Simulation summary

| crystal | case | functional | remark | result |
|---|---|---|---|---|
| rhodium vacancy defect at the (210)-oriented surface of CsCl-type RhAl terminated by aluminum atoms | ideal surface with the energetically preferred termination | DFT-r2SCAN | this method missed its lab check on pure metals' adatoms | migration barrier (along [001]) 2.05 eV; activation energy of diffusion, formation plus migration (along [001], stoichiometric crystal at 300 °C) 2.98 eV |
| [TaF(OH)5]⁻ = [TaOF(OH)4]²⁻ + H⁺ (aqueous) | - | r2SCAN-D4/SMD//B3LYP-D4 with no outer waters and a literature proton hydration energy | the same calculation in ωB97M-V/SMD missed its lab check; the method's mean absolute error on like measurements is 4.0 log units | pKa at 25 °C 13.3 |
| the reaction CCHCHO* → CCHCO* + H* on Ir(111) | - | optB88-vdW//rev-vdW-DF2 | the same calculation in rev-vdW-DF2 missed its lab check | activation barrier from the adsorbed reactant 0.71 eV |
| the aqueous oxidation of the Ge-Si bond of Ge(SiH3)F2-SiH3 (a cluster model of SiGe) by H2O2 | 3 further explicit waters, etchant at 1 mol/L, multistep oxidation | ωB97M-V/SMD//B3LYP-D4 | this method missed its lab check; ωB97M-V's barriers for Ge and SiGe are far above those from measured etch rates | Gibbs energy barrier at 25 °C (largest rise from the reactants or any minimum reached first) 74.1 kJ/mol; log10 of the Eyring rate per bond in s⁻¹ (25 °C, 1 mol/L of etchant) -0.2; log10 of the second-order Eyring rate constant per bond in L mol⁻¹ s⁻¹ (25 °C, dilute limit) -0.2 |